Computed values

We ran r2SCAN shifted to the HSE06 gap on CsRb$_2$K$_3$F$_6$ in #12 and found that its onset of direct absorption at 1 per μm is 7.91 eV, its theoretical onset above band gap is 0.23 eV, its onset of direct absorption at 10 per μm is 8.76 eV, its direct absorption at 589 nm is 0.00 per μm and its efficiency of an ideal solar cell 0.5 μm thick by direct absorption is 0.0 %.
When Ag$_3$Sc$_3$ZrSe$_8$ in #166 is calculated with r2SCAN shifted to the HSE06 gap, the theoretical onset above band gap is 0.33 eV, the onset of direct absorption at 10 per μm is 2.48 eV, the direct absorption at 589 nm is 2.5 per μm and the efficiency of an ideal solar cell 0.5 μm thick by direct absorption is 19.5 %.
When La4AlSn8 in Pmm2 is calculated with DFT-r2SCAN, the states at the Fermi level is 0.34 per eV per atom.
We ran DFT-r2SCAN on LaNi$_2$Cu$_4$ in #139 and found that its bulk modulus is 128 GPa.
When Zr2RhCu in P21/m is calculated with DFT-r2SCAN, the field gradient Vzz (Rh) is 9.54 ×10²¹ V/m², the field gradient's asymmetry (Rh) is 0.57, the field gradient Vzz (Cu) is 3.55 ×10²¹ V/m², the field gradient's asymmetry (Cu) is 0.53, the quadrupole coupling size (Cu) is 18.9 MHz and the highest NQR line (Cu) is 9.88 MHz.
We ran r2SCAN+rVV10 on LiBaTe$_2$ in #129 and found that its unscreened plasma energy of free electrons is 4.30 eV, its least unscreened plasma energy over polarisations is 0.09 eV, its lowest plasmon is 2.13 eV, its width of clear window above plasmon is 0.91 eV, its sunlight absorbed by an opaque piece is 53 % and its daylight through a 10 nm film is 90 %.
We ran DFT-r2SCAN on CuGa$_5$S$_8$ in #5 and found that its electron effective mass is 0.27 m_e.
We ran r2SCAN+rVV10 shifted to the HSE06 gap on CuC10N2H8Br4 in P-1 and found that its refractive index at long wavelengths is 1.85, its electronic permittivity is 3.44, its refractive index at 589 nm is 1.91, its birefringence at long wavelengths is 0.237, its birefringence at 589 nm is 0.230 and its Abbe number is 20.
We ran DFT-r2SCAN on Ti$_4$NSe$_5$ in #12 and found that its interband ε2 (0.5 eV) is 9.9, its interband ε2 (0.75 eV) is 11, its interband ε2 (1 eV) is 14, its interband ε2 (1.25 eV) is 19, its interband ε2 (1.5 eV) is 19 and its interband ε2 (2 eV) is 15.
When WRu$_3$ in #25 is calculated with DFT-r2SCAN, the permittivity at 633 nm (ε1) is -0.53 and the permittivity at 633 nm (ε2) is 39.
We ran DFT-r2SCAN on LaPd4In6 in I-42m and found that its unscreened plasma energy of free electrons is 2.91 eV, its least unscreened plasma energy over polarisations is 2.54 eV, its lowest plasmon is 11.42 eV, its plasmonic quality −ε1/ε2 at 633 nm is 0.11, its sunlight absorbed by an opaque piece is 42 % and its daylight through a 10 nm film is 21 %.
When VNiAl in #63 is calculated with DFT-r2SCAN, the plasma frequency is 3.49 eV, the rms Fermi velocity is 2.51 ×10⁵ m/s, the resistivity times mean free path is 11.3 ×10⁻¹⁶ Ω m², the lowest plasma frequency is 2.99 eV, the highest plasma frequency is 4.01 eV and the resistivity times mean free path along best axis is 8.43 ×10⁻¹⁶ Ω m².